Simulation summary

| Crystal | Space group | System | Functional | Remark | Result |
|---|---|---|---|---|---|
| zircon (ZrSiO₄) | - | boron on the oxygen site | DD-RSH-CAM | - | distance from the B atom to its nearest neighbour, O (charge +1) 1.57 Å; displacement of the B atom from the lattice site (charge +1) 1.30 Å; distance from the B atom to its nearest neighbour, Si (charge -1) 1.86 Å; displacement of the B atom from the lattice site (charge -1) 0.15 Å; distance from the B atom to its nearest neighbour, Si (charge -2) 1.83 Å; displacement of the B atom from the lattice site (charge -2) 0.11 Å |
| O impurity at the fcc Ir Σ9 (114)[1-10] symmetric tilt GB | - | substituting for Ir, 3.19 solute atoms per nm² | r2SCAN | a lower structure may exist | shortest O-Ir distance 2.08 Å; Bader charge of the O solute -0.92 e; expansion normal to the boundary, relative to the clean one -0.11 Å |
| In-Ga-Zn oxide (amorphous, 3:1:1 metal atomic ratio) | - | Ga atom (bonded to 4 O; 3.21 Å from the defect) at interstitial H (charge -1; as a hydroxyl; nearest metals In at 2.4 Å, In at 2.7 Å, In at 2.7 Å, In at 3.0 Å and Ga at 3.2 Å) | r2SCAN | such values missed their lab check; a learned potential made the glass; the structure isn't a minimum in HSE06; it may ionize in a larger cell; metals trap two of the electrons, and in HSE06 such forms are almost never as stable as charge +1; the sign means little, as η is near 1 | quadrupole coupling C_Q of ⁷¹Ga -19.7 MHz; field-gradient asymmetry η 0.92 |
| In-Ga-Zn oxide (amorphous, 2:3:1 metal atomic ratio) | - | O atom (bonded to 3 In and 1 Ga; to 2 In and 1 Ga without the defect; 3.76 Å from the defect) at interstitial H (charge -1; as a hydroxyl; nearest metals Ga at 2.3 Å, Zn at 2.5 Å, In at 2.6 Å, Ga at 3.1 Å and In at 3.1 Å) | LAK on r2SCAN geometries | such values missed their lab check; a learned potential made the glass; metals trap two of the electrons, and in HSE06 such forms are almost never as stable as charge +1; includes a lasting rearrangement of the glass | quadrupole coupling C_Q of ¹⁷O 2.80 MHz |
| wurtzite GaN | P63mc | Cd on Ga's site next to Ge on Ga's site, charge +1, spin 1/2, about C1 symmetry, nucleus: N with 3 Ga at 1.94 to 1.95 Å and 1 Cd at 2.27 Å, with the most spin | DD-PBE0 on HSE06 geometries | - | isotropic ¹⁴N hyperfine coupling a 17.3 MHz; axial ¹⁴N hyperfine coupling b (A∥ = a + 2b) 24.3 MHz; quadrupole coupling eQVzz/h of ¹⁴N 3.21 MHz; net spin on the atom (in its Voronoi cell) 0.499 electrons |
| F-43m ZnSe with [Al_Zn] = 1.4×10²¹ cm⁻³ (6.25% of Zn sites) | - | periodic array of neutral dopants, at the undoped r2SCAN lattice | r2SCAN | not checked against measurements | change from spin-orbit coupling in the Fermi level's depth in the band (undoped host with as many electrons in rigid bands) 0.000 eV |
| ferroelectric orthorhombic hafnium oxide | - | indium on the hafnium site, net spin 1 μB at charge 0 and 0 μB at charge -1 | HSE06 | the same atoms are lower as another defect | mass-weighted displacement ΔQ between the charge states (0/-1) 3.32 amu^½ Å; largest displacement of an atom between the charge states (0/-1) 0.24 Å |
| monoclinic gallium oxide | - | complex formed by a missing oxygen atom and carbon on the oxygen site, on the O site with 3 Ga neighbours at a mean 1.91 Å and the O site with 4 Ga neighbours at a mean 2.01 Å, net spin 1 μB at charge -1 and 0 μB at charge -2, in a metastable form at charge -2 | HSE06 | one charge is never the lowest (negative U) | transition level above valence band (-1/-2) 3.88 eV; transition level below conduction band (-1/-2) 0.33 eV |
| Si₂Cl₆/NbSi₂(10-12) (Si termination, N(CH₃)₂ precoverage 3.3 nm⁻²) | - | 1.53 nm² cell | RPBE//rev-vdW-DF2 | the same calculation in rev-vdW-DF2 missed its lab check on clean surfaces; an adsorbed state may be short-lived | adsorption energy (negative if bound) 0.39 eV; change in adsorption energy from the clean surface (positive if weaker) -0.04 eV |
| clean Si₀.₇₅Ge₀.₂₅(001)-(2×1) surface | - | band of the antisymmetric P-H stretch of PH2 bonded to Si (one mode per cell) at the reacting site after the step PH3(g) → PH2* + H* (at the two atoms of one dimer (bare Si and bare Si)), 2.4 nm² cell | r2SCAN+rVV10 | the product may have lower forms | mean length of the stretching bonds 1.424 Å; Cartesian force constant between the bond's two atoms (along the bond) 19.4 eV/Å² |
| α-cristobalite SiO₂(101) surface with 4.9 single silanol groups/nm² | - | reaction O-As(NMe2)2* + H2O → O-As(NMe2)(OH)* + HNMe2 (co-reactant's ligand exchange; following O-H* + As(NMe2)3 → O-As(NMe2)2* + HNMe2; the grafted As is bonded to one O of the surface), 1.63 nm² cell | transition-state theory on rev-vdW-DF2//r2SCAN+rVV10 | r2SCAN+rVV10 missed its lab check on barriers | log10 of the rate of crossing the barrier in s⁻¹ (from the gas at 1 Torr, per free site, 100 °C) -2.2; log10 of the rate of crossing the barrier in s⁻¹ (from the gas at 1 Torr, per free site, 200 °C) -1.3; log10 of the rate of crossing the barrier in s⁻¹ (from the gas at 1 Torr, per free site, 300 °C) -0.7; log10 of the rate of crossing the barrier in s⁻¹ (from the gas at 1 Torr, per free site, 400 °C) -0.3; log10 of the rate constant of crossing the barrier in s⁻¹ (from the adsorbed state, 100 °C) -0.7; log10 of the rate constant of crossing the barrier in s⁻¹ (from the adsorbed state, 200 °C) 2.1 |
| H interstitial near the Al₂O₃/In₀.₅Ga₀.₅As(110) interface | - | 8.0 Å into the In0.5Ga0.5As from interface 2, the lower (110) face of In0.5Ga0.5As against Al2O3, bonded to 1 As at charge +1, bonded to 1 Ga at charge -1 | HSE06 | one site in one model; one charge is only metastable; this method missed its lab check; includes rebonding | mass-weighted displacement ΔQ between the charge states (+1/-1) 15.1 amu^½ Å |
| In-Ga-Zn oxide (amorphous, 4:1:1 metal atomic ratio) | - | In atom (bonded to 6 O; 3.57 Å from the defect) at an O vacancy holding one H (charge +1; as H on metal; the missing O was bonded to 2 In, 1 Ga and 1 Zn; nearest metals Ga at 1.6 Å, Zn at 2.1 Å, In at 2.4 Å, In at 2.5 Å and Ga at 3.2 Å) | LAK on r2SCAN geometries | such values missed their lab check, which had only other elements; a learned potential made the glass | quadrupole coupling C_Q of ¹¹⁵In -161 MHz |
| Al(CH3CH(CH2)CH3)3 adsorbed on Al/Ni-terminated NiAl(110) precovered with 6.1 Cl per nm² | - | 1.64 nm² cell | r2SCAN+rVV10//rev-vdW-DF2 | the same calculation in rev-vdW-DF2 missed its lab check on clean surfaces; the layer rearranges into a higher form than its reference, and a lower one may exist; an adsorbed state may be short-lived; it may split as it lands; the search may have missed a lower arrangement of the layer | adsorption energy (negative if bound) -1.01 eV |
| I adsorbed on clean Rh(111), coverage 5.4 nm⁻² | - | reaction I(g) → I(surface), 0.75 nm² cell | r2SCAN+rVV10 | this method missed its lab check; r2SCAN+rVV10's magnetism here may be an artefact | mean reaction energy (from zero up to this coverage) -3.49 eV |
| gas-phase reaction VO(OiPr)3 → VO(OiPr)2 + OiPr | - | - | a collision-limit estimate on ωB97M-V//PBE0-D3(BJ) | not checked against measurements; unsure, as CCSD(T) disagrees | log10 of an upper bound on the high-pressure rate constant in s⁻¹ (200 °C) -16.2; log10 of an upper bound on the high-pressure rate constant in s⁻¹ (300 °C) -9.6; log10 of an upper bound on the high-pressure rate constant in s⁻¹ (400 °C) -5.0 |
| an O vacancy with added F near the interface of amorphous Hf0.5Zr0.5O2 on amorphous SiO2 | - | 1.2 Å into the amorphous Hf0.5Zr0.5O2 from interface 1 | HSE06 | one site in one model; a nearby site is lower; a lower state of another sort isn't counted; a lower structure may be missing; not checked against measurements | binding energy (positive if bound) relative to a free F atom (Fermi level at the VBM of amorphous Hf0.5Zr0.5O2) 2.63 eV; binding energy (positive if bound) relative to a free F atom (Fermi level at mid-gap of amorphous Hf0.5Zr0.5O2) 5.29 eV |
| the product complex of the gas-phase ligand exchange Pt(CH3)2(cod) + Al(C2H5)3 → Pt(C2H5)(CH3)(cod) + Al(C2H5)2(CH3) | - | singlet; cod: 1,5-cyclooctadiene | ωB97M-V//ωB97X-D3(BJ) | not checked against measurements | enthalpy at 298 K relative to the separated reactants -62.3 kJ/mol |
| MgAl2O4 spinel | Fd-3m | Si on Al's site, with the pure elements as reservoirs | HSE06 | a lower state may be missing; not checked against measurements | formation energy with Fermi level in mid gap 1.16 eV; most stable charge with Fermi level in mid gap 1 e; formation energy with Fermi level at valence band top (charge +1) -2.43 eV |
| monoclinic ZrO2 | P21/c | Al on Zr's site next to C on O's site, charge +2, at a 3-fold site of O, C1 symmetry, local vibrational mode: the 2nd highest of 2, mainly a stretch of O-C | PBEsol at r2SCAN's lattice | its lab check passed, but had no case like this | harmonic wavenumber 1036 cm-1 |
| hydroxylated α-Al₂O₃(0001) (5.1 terminal OH/nm², 5.1 bridging OH/nm²) | - | C atom (in C9H24HfN3; bonded to 3 H and N; one of 3 alike) of the adsorbed product of the step O-H* + Hf(NEtMe)4 → O-Hf(NEtMe)3* + HNEtMe, coverage 0.73 per nm² | PBEsol ΔSCF on r2SCAN+rVV10 geometries | not checked against measurements; the product may have lower forms | core-level C 1s binding-energy shift (relative to C bonded to 3 H and N in gaseous Hf(NEtMe)4, a mean over 4 such atoms) -0.48 eV |
| isolated W adatom on Ru(0001) whose top layer contains Mg at a fraction of 1/4 | - | - | PBEsol | not checked against measurements; the added element's arrangement is assumed | hopping diffusion barrier in the easiest direction 2.604 eV; barrier for exchange with a surface atom 2.948 eV |
| clean tantalum (110) surface | - | reaction NMe2* + H* → HNMe2 (ligand's removal by adsorbed hydrogen; following HNMe2 → NMe2* + H*), 1.23 nm² cell | rev-vdW-DF2//r2SCAN+rVV10 | not checked against measurements | reaction energy (to the separated products) 2.30 eV; reaction energy (to the adsorbed products, before desorption) 1.07 eV; desorption energy of the gaseous product 1.23 eV |
| dissociation step *Co(PF₃)₃ → *Co(PF₃)₂ + *PF₃ on the (0001) facet of Co | - | - | optB88-vdW//rev-vdW-DF2 | the same calculation in rev-vdW-DF2 missed its lab check; a bond is so stretched that an adsorbate may be little more than its pieces; a ligand is bound by another atom than usual | activation barrier from the adsorbed reactant 0.38 eV |